Simulation summary

YScZn2 (P4/mmm)
functional: PET-MAD-S 1.6 (machine-learned potential)
remark: without LO-TO splitting
maximum zone-center phonon frequency (no LO-TO splitting): 199 1/cm